When a sheet of Bi4Sb2Te9 (+1% biaxial strain in its plane) is calculated with DFT (PBEsol), the energy relative to the unstrained cell is 1.424 meV/atom and the mean in-plane stress, positive in tension is 0.700 N/m.
When ordered In0.5Ga0.25Al0.25P in Cm ((001) plane strained biaxially by -3%, remaining dimensions unchanged) is calculated with GFN1-xTB (tight binding), the energy relative to the unstrained cell is 23.66 meV/atom and the mean in-plane stress, positive in tension is -5.678 GPa.
When cuprite (Cu<sub>2</sub>O) (-0.75% uniaxial strain along [001]) is calculated with LDA+U, the energy relative to the unstrained cell is 0.019 meV/atom and the uniaxial stress, positive in tension is -0.082 GPa.
When trigonal SnHfS<sub>4</sub> in P-3m1 (-0.5% uniaxial strain along [11-20]) is calculated with PBE+D3(BJ), the energy relative to the unstrained cell is 0.225 meV/atom and the uniaxial stress, positive in tension is -0.648 GPa.
We ran DFT (PBE) on monoclinic V<sub>3</sub>Bi<sub>3</sub>N<sub>8</sub> in Pm (-2.4% uniaxial strain along [100]) and found that its energy relative to the unstrained cell is 1.950 meV/atom and its uniaxial stress, positive in tension is -1.564 GPa.
When tetragonal NbKO<sub>3</sub> (-2.25% uniaxial strain along [110]) is calculated with WC, the energy relative to the unstrained cell is 5.404 meV/atom and the uniaxial stress, positive in tension is -5.976 GPa.
We ran DFT (PBE) on cubic SnTiSr<sub>2</sub>O<sub>6</sub> in Fm-3m (-1.6% uniaxial strain along [110]) and found that its energy relative to the unstrained cell is 2.509 meV/atom and its uniaxial stress, positive in tension is -3.750 GPa.
We ran PET-MAD-S 1.6 (machine-learned potential) on PtRh2Ni3Al6 in Pmm2 (+4.5% biaxial strain in the (100) plane, other dimensions held) and found that its energy relative to the unstrained cell is 50.79 meV/atom and its mean in-plane stress, positive in tension is 13.03 GPa.